DFT results

Compound, Symmetry, System, Method, Remark, Result
MgHfO3, P4mm, -, optB88-vdW, doubtful, hole mass (harmonic mean over directions) 1.786 m_e
ScBi2FeO6, R3, -, GGA-PBE, doubtful, hole mass (harmonic mean over directions) 2.922 m_e
WGePbO6, P2, -, LAK, doubtful, hole mass (harmonic mean over directions) 2.341 m_e
Mg6WSO12, R-3, -, r²SCAN, doubtful, hole mass (harmonic mean over directions) 4.960 m_e
cubic Na2WO4, -, -3% uniaxial strain along [111], LDA, -, hole mass (harmonic mean over directions) 4.000 m_e
KLaSn2O6, Pmm2, -, r²SCAN, doubtful, hole mass (harmonic mean over directions) 1.918 m_e
low quartz (SiO2), -, -1.2% biaxial strain in the (0001) plane, GGA-PBEsol, doubtful, hole mass (harmonic mean over directions) 3.313 m_e
CdBr2, -, 2D slab, LDA, doubtful, hole mass (harmonic mean over directions) 1.143 m_e
SrPbZr2O6, I-42m, +1.5% biaxial strain in the (001) plane, mBJ, doubtful, hole mass (harmonic mean over directions) 1.721 m_e
tetragonal PbTiO3, P4mm, -, r²SCAN, -, hole mass (harmonic mean over directions) 0.521 m_e
ZnSnO2, P4mm, on the lattice of CdSnO2, PBE+D3, -, hole mass (harmonic mean over directions) 1.213 m_e
Cd4S3Se, Pm, -, r²SCAN, -, hole mass (harmonic mean over directions) 0.365 m_e
WMoSe2Te2, P-6m2, -0.5% biaxial strain in the (0001) plane, rev-vdW-DF2, -, "hole mass (harmonic mean over directions) 0.815 m_e; energy relative to the unstrained cell 0.723 meV/atom; mean in-plane stress, positive in tension -0.946 GPa"
rutile-type CaBr2, -, -1% uniaxial strain along [110], GGA-PBEsol, -, "hole mass (harmonic mean over directions) 1.596 m_e; energy relative to the unstrained cell 0.540 meV/atom; uniaxial stress, positive in tension -0.478 GPa"
WMo3S3Te5, Cm, +1.2% shear strain between [010] and [001], r²SCAN+rVV10, -, hole mass (harmonic mean over directions) 1.905 m_e; energy relative to the unstrained cell 0.636 meV/atom; shear stress 0.745 GPa
Sr2SnMnO6, P-3m1, -, rVV10+U, not the ground state, hole mass (harmonic mean over directions) 1.747 m_e; largest spin moment on one atom 2.984 μB
GeSi3, P-3m1, -, GGA-PBE, -, hole mass (harmonic mean over directions) 0.195 m_e
MgSnO3, C2/m, -, GGA-PBE, -, hole mass (harmonic mean over directions) 3.146 m_e
Sr2Cl2BrI, R3m, +3.6% biaxial strain in the (0001) plane, GLLB-SC, -, hole mass (harmonic mean over directions) 1.948 m_e
Pb2BiTaO6, Fm-3m, -, GGA-PBE, -, hole mass (harmonic mean over directions) 0.337 m_e
TiSi2C3, P3m1, "-4.5% biaxial strain in the (0001) plane, other dimensions held", GGA-PBEsol, doubtful, hole mass (harmonic mean over directions) 0.868 m_e
CuBiSCl2, Cmcm, -2% uniaxial strain along [100], PBE+D3(BJ), doubtful, hole mass (harmonic mean over directions) 1.129 m_e
cubic PbZrO3, Pm-3m, -, revPBE, doubtful, hole mass (harmonic mean over directions) 1.673 m_e
MgIn2HfO6, P-3m1, -, r²SCAN+D3(BJ)-ATM, doubtful, hole mass (harmonic mean over directions) 1.683 m_e
Sn2Ge2STe3, Cm, -, LDA, -, hole mass (harmonic mean over directions) 0.124 m_e
GeSi5, Pm, -, GFN1-xTB (tight binding), doubtful: the gap is so narrow that the bands may be inverted, hole mass (harmonic mean over directions) 0.284 m_e
W4S7Se, P3m1, -, GFN1-xTB (tight binding), -, hole mass (harmonic mean over directions) 0.757 m_e
ScYO3, R32, -, r²SCAN, doubtful, hole mass (harmonic mean over directions) 1.935 m_e
SrCaHfPbO6, F-43m, -, revTPSS, doubtful, hole mass (harmonic mean over directions) 1.215 m_e
KYSn2O6, Amm2, at 7.5 GPa, LDA, -, hole mass (harmonic mean over directions) 1.594 m_e
NaKNb2O6, R3, -, mBJ, doubtful, hole mass (harmonic mean over directions) 1.909 m_e
InGa2AlO6, Cm, -, GGA-PBE, doubtful, hole mass (harmonic mean over directions) 4.375 m_e